When neutral antisite silicon on the copper sublattice in orthorhombic ScCu2Si (space group Cmcm) (32-atom supercell) is calculated with GGA-PBEsol, the electronic density of states near the Fermi level (within about 0.4 eV) is 0.341 states/eV per atom.
When phosphorus incorporated on the oxygen sublattice in hexagonal ruthenium trioxide (space group P6322) (substitution level 1/18) is calculated with HSE03, the electronic density of states near the Fermi level (within about 0.4 eV) is 0.339 states/eV per atom.
We ran GGA-PBEsol on phosphorus incorporated on the germanium sublattice in orthorhombic Si7C5Ge2 (space group Imm2) (substitution level 1/4) and found that its electronic density of states near the Fermi level (within about 0.4 eV) is 0.123 states/eV per atom.
When Sc10Ge4N3 (space group I4/mmm) is calculated with optB88-vdW, the electronic density of states near the Fermi level (within about 0.4 eV) is 0.626 states/eV per atom.
When trigonal Sc3NiAu2 (space group P-3m1) is calculated with r2SCAN+SOC, the electronic density of states near the Fermi level (within about 0.4 eV) is 0.670 states/eV per atom.
We ran HISS on a neutral niobium vacancy (next to 12 Nb and 2 W) in orthorhombic Nb5W (space group Cmmm) (24-atom supercell) and found that its electronic density of states near the Fermi level (within about 0.4 eV) is 0.974 states/eV per atom.
We ran HSE03 on tetragonal YIrAsO (space group P4/nmm) and found that its electronic density of states near the Fermi level (within about 0.4 eV) is 0.251 states/eV per atom.
When a neutral Al vacancy (site 1 of 3) in Sr2CaAg2Al7 (space group C2/m) (36-atom cell) is calculated with HSE12s, the electronic density of states near the Fermi level (within about 0.4 eV) is 0.378 states/eV per atom.
We ran r²SCAN on manganese incorporated on the iron sublattice (next to 8 Fe) in rhombohedral Fe5Co3 (space group R-3m) (substitution level 1/20) and found that its electronic density of states near the Fermi level (within about 0.4 eV) is 0.371 states/eV per atom, its DOS spin polarization near EF is -24.94 %, its net spin magnetisation per cell is 77.62 μ_B and its maximum site-projected spin moment is 3.262 μ_B.
We ran SOGGA on germanium incorporated on the aluminum sublattice in cubic RuCuAl2 (space group Fm-3m) (substitution level 1/16) and found that its electronic density of states near the Fermi level (within about 0.4 eV) is 0.421 states/eV per atom.
When orthorhombic La7YHf6 (space group Amm2) is calculated with GGA-PBEsol, the electronic density of states near the Fermi level (within about 0.4 eV) is 1.338 states/eV per atom and the Y4Hf3–La4Hf3 mixing energy (I4/mmm endmembers as reference) is 0.132 meV/atom.
When silver incorporated on the cobalt sublattice in full-Heusler Co2FeAl (12.5% Ag substitution) is calculated with r²SCAN, the electronic density of states near the Fermi level (within about 0.4 eV) is 0.264 states/eV per atom, the net spin magnetisation per cell is 21.78 μ_B and the maximum site-projected spin moment is 3.080 μ_B.